Computed values

α-quartz silicon dioxide in P3_221, no. 154, B–Ge defect pair (B_Si–Ge_Si), charge +1, spin 1, about C1 symmetry, nucleus: B with 4 O at 1.41 to 1.46 Å, part of the defect, 1.46 Å from the atom with the most spin | r2SCAN on HSE06 geometries (remark: HSE06, which gave the structure, may spread the hole too far; in a test radical the isotropic part was over 25% off the all-electron value) | isotropic ¹¹B hyperfine coupling a: -18.2 MHz | axial ¹¹B hyperfine coupling b (A∥ = a + 2b): 1.06 MHz
Σ33 (441)[1-10] symmetric tilt grain boundary in bcc W | LAK + Landauer transport (remark: the same calculation in r2SCAN missed its lab check) | specific resistance: 1.77 fΩ m² | mean electron reflection probability: 55.6 % | Landauer conductance per area: 0.3146 ×10¹⁵ S/m²
Si (silicon) in Fd-3m, no. 227, Ni on an interstitial site at the Frank sessile partial dislocation of interstitial type, Burgers vector 1/3⟨111⟩, line along ⟨110⟩, fault plane (111), core structure: 5/7 ring, with every atom fourfold, one defect per 15.4 Å of line | DFT-r2SCAN (remark: this method missed its lab check) | binding energy to the dislocation (positive if they attract, charge 0): 0.79 eV
amorphous Si2N2O with 1.7 NH2, 3.4 OH and 3.4 NH per nm², surface N atom (bonded to 2 H and 2 Si; donating an H bond to N, donating an H bond to O; 2.1 Å below the adsorbate-free surface's top heavy atom) beside reacted hexafluoroacetylacetone (enol) (split into C5HF6O2 (with no bond to the surface) and H (on N)), coverage 0.85 per nm² | r2SCAN on r2SCAN+rVV10 geometries (remark: one small patch, and a learned potential made the glass; the surface is metastable, as it has a lower form; other products may be lower) | Bader charge of N (ground state): -1.88 e | Bader charge of N (with the core hole, counting its charge): -1.59 e
AlN(0001) with 75% of the surface Al atoms terminated by NH2 and 25% by NH3, after adsorption of 1.0 HF/nm², reaction HF(g) → HF(surface, split or whole), 1.00 nm² supercell | r2SCAN+rVV10 (remark: not checked against measurements; the polar slab has an unscreened field) | mean reaction energy (from zero up to this coverage): -1.89 eV
OH-terminated amorphous Ta2O5 (4.7 OH nm⁻²), inhibitor layer of pyridine (bound by pyridine → pyridine*), surface cell area 1.27 nm² | rev-vdW-DF2//r2SCAN+rVV10 (remark: r2SCAN+rVV10 missed its lab check on layers' densities and losses; one more molecule would fit; one patch of a glass that a learned potential made; the slab has a lower form) | saturation coverage (until sites run out or further molecules gain over 0.5 eV less than the first): 1.6 molecules per nm²
gaseous W(OSi(CH3)(OSiH3)2)F5 | ωB97X-D3(BJ) | dipole moment: 3.74 D
dimerized (100) surface of Si0.5Ge0.5 with (2×1) periodicity and one hydrogen atom adsorbed on each dimer atom, C atom (in C6H18N3Zr; bonded to 3 H and N; one of 6 alike) of the adsorbed product of the step Si-H* + Zr(NMe2)4 → Si-Zr(NMe2)3* + HNMe2, surface coverage 0.82 nm⁻² | r2SCAN+rVV10 (remark: one random arrangement of the alloy; the product may have lower forms) | shortest bond length C-H: 1.09 Å | longest bond length C-H: 1.10 Å | bond length C-N: 1.44 Å | height above the adsorbate-free surface's top heavy atom: 4.6 Å
clean Pt(111), reaction [C6H15O3Si]* + Ru(tmm)(CO)3 → [C6H15O3Si]Ru(tmm)(CO)2* + CO (Ru(tmm)(CO)3 = tricarbonyl(trimethylenemethane)ruthenium) at a full inhibitor layer of trimethoxy(propyl)silane (bound by Si(nPr)(OMe)3 → SiC6H15O3* + ½ H2; 1.8 per nm²), cell footprint 1.67 nm², gas pressure set to 10 Pa | transition-state theory on r2SCAN+rVV10 (remark: not checked against measurements; an unconfirmed saddle; with estimated vibrations) | log10 of the net rate per site in s⁻¹, ignoring competing reactions (150 °C): -17.3 | log10 of the net rate per site in s⁻¹, ignoring competing reactions (250 °C): -14.4 | log10 of the net rate per site in s⁻¹, ignoring competing reactions (350 °C): -12.4
V- and N-doped o-Hf0.5Zr0.5O2 (Pca2₁), V on 6.25% of cation sites and N on 3.12% of anion sites, zero pressure, one Hf15Zr15V2O62N2 SQS | r2SCAN+rVV10 | mean Born effective charge of V: 4.71 e | mean Born effective charge of Hf: 5.29 e | mean Born effective charge of Zr: 5.36 e | mean Born effective charge of O: -2.66 e | mean Born effective charge of N: -2.28 e
hexagonal lanthana in P-3m1, no. 164, Ge replacing La, charge +1, atom: O with 5 La at 2.39 to 2.85 Å, 3.6 Å from the defect | DFT-r2SCAN | Bader charge of O (ground state): -1.40 e | change in the Bader charge of O (from the perfect crystal): 0.04 e
tolbachite (cupric chloride) | optB88-vdW//rev-vdW-DF2 (remark: not checked against measurements; open d shells are described poorly without a U) | harmonic enthalpy of formation at 298 K (from solid Cu and Cl2 gas at 1 bar): -0.699 eV/atom
hydrogen interstitial in an platinum(111)/amorphous HfO2/platinum(111) stack, 1.9 Å from the outermost electrode layer at interface 1, areal density 9.9×10¹³ cm⁻² | DFT-HSE06 (remark: one site in one model; run without spin) | number of Bader electrons that the electrode gains from the defect: 0.47 | Bader charge of the H atom: 0.57 e
m-hafnia, vacancy–H defect pair (V_O–H_i), charge -2, at a 4-fold site of O, C1 symmetry, local vibrational mode: the highest of 3 | PBEsol at r2SCAN's lattice | harmonic wavenumber: 1445 cm-1
amorphous phase of InGaZnO4 (3 K/ps quench), O atom (of those within 4 Å) whose 1s level changes most at an O vacancy holding two H (charge 0) | LAK ΔSCF on r2SCAN geometries (remark: not checked against measurements; a learned potential made the glass; some sites include a lasting rearrangement of the glass) | core-level O 1s binding-energy shift (relative to its element's mean in the defect-free film, mean over 7 sites): -0.23 eV | core-level O 1s binding-energy shift (relative to its element's mean in the defect-free film, lowest of 7 sites): -0.68 eV | core-level O 1s binding-energy shift (relative to its element's mean in the defect-free film, highest of 7 sites): 0.22 eV | scatter (1σ) of the core-level O 1s binding-energy shift (over 7 sites): 0.34 eV
a-Si3N4 surface model with 4.3 NH2 sites and 4.3 NH sites per nm², etch step (*N)SiF3 + HF(g) + HF(g) → *NH + HF(g) + SiF4(g) (HF breaking the last Si-N back bond, with a second HF as the proton's relay; once the site has reacted with 2 HF; the site also has a dative bond to *NH2), target Si starting with three Si–F bonds (1.61, 1.61, 1.63 Å) and two Si–N bonds (1.73, 2.15 Å), 1.73 Å bond severed, in-plane cell area 1.16 nm² | r2SCAN+rVV10 (remark: its edge-sharing tetrahedra may be unusually reactive; one patch of a glass that a learned potential made; one site of one small amorphous model; the surface is metastable, as it has a lower form) | highest occupied level of the slab (after the step, with any gaseous product gone, relative to vacuum): -4.64 eV | lowest unoccupied level of the slab (after the step, with any gaseous product gone, relative to vacuum): -0.78 eV | change in the cell's outward dipole (after the step, with any gaseous product gone, from the surface before the step): 0.18 e Å
gas-phase DEA reaction CdI2 + e⁻ → CdI⁻ + I | ωB97M-V//ωB97X-D3(BJ) (remark: not checked against measurements) | thermochemical threshold energy at 0 K: 0.47 eV
gaseous HfCpH3⁻, doublet, anion of: (cyclopentadienyl)trihydridohafnium | ωB97X-D3(BJ) | shortest Hf-C distance (center to ligand): 2.368 Å | longest Hf-C distance (center to ligand): 2.570 Å | shortest Hf-H distance (center to ligand): 1.922 Å | longest Hf-H distance (center to ligand): 1.963 Å | smallest Cp-Hf-H angle: 107 degrees | largest Cp-Hf-H angle: 131 degrees
Mo (molybdenum) in Im-3m, no. 229, under uniaxial strain perpendicular to (111), in-plane lattice parameters fixed | DFT-r2SCAN (remark: past the first instability in r2SCAN) | volume change (at 15% tensile strain): 15.0 % | volume change (at 18% tensile strain): 18.0 % | volume change (at 21% tensile strain): 21.0 % | volume change (at 24% tensile strain): 24.0 % | volume change (at 27% tensile strain): 27.0 % | volume change (at 30% tensile strain): 30.0 %
CoSi in P213, free-standing 1.1 nm thick (100) film, 20 atomic layers, both faces Co/Si-terminated and cut 0.87 Å above the next Co/Si layer, with 5.2 O atoms/nm² adsorbed in an ordered layer on the top face, 300 K, current along the less conductive in-plane <100> axis | PBEsol on rescaled r2SCAN geometries (remark: not checked against measurements) | ballistic conductance per width: 3.50 G₀/nm | ballistic conductance per cross-sectional area: 0.247 ×10¹⁵ S/m² | ratio to the bulk's ballistic conductance per area: 3.27 | ratio to the bulk's conductivity (at the same constant relaxation time): 2.12 | share of the ballistic conductance in the majority spin channel: 43 %
Ir in Fm-3m, free-standing 1.16 nm thick (100) film, 6 atomic layers, with 6.7 Cl atoms/nm² adsorbed in an ordered layer on the top face | DFT-r2SCAN | density of states at the Fermi level (per atom of the conductor): 0.863 states/(eV atom)
clean C54-TiSi2(001), Cl atom (bonded to Ti of the surface; one of 3 alike) of reacted Si2Cl6 (split into Cl2Si2 (on Si and Ti), 3 × Cl (on Ti) and Cl (on Si and Ti)), surface coverage 0.64 nm⁻² | r2SCAN ΔSCF on r2SCAN+rVV10 geometries (remark: its lab check passed, but had no case like this; the thin slab distorts; the surface is metastable, as it has a lower form; other products may be lower) | core-level Cl 2p3/2 binding energy (from the Fermi level, calibrated to one measured line): 197.75 eV
Cl at the Mo(110)/Si-terminated 3C-SiC(111) coincidence interface, areal solute density 1/0.84 nm⁻², commensurate 6:5 surface cells, θ = 19.5°, ε(SiC) = 2.3%, 0.2% | DFT-PBEsol (remark: the same calculation in r2SCAN missed its lab check; an idealized interface, with no sites tried inside the SiC) | Rice-Wang change in the work of separation per solute atom (negative if embrittling) (solute on the Mo fracture surface): -3.79 eV
gas-phase dissociative ionization e⁻ + SiMe2F → SiMeF⁺ + CH3 + 2 e⁻ | B2GP-PLYP-D3(BJ)//ωB97X-D3(BJ) (remark: not checked against measurements) | thermochemical threshold energy at 0 K: 11.04 eV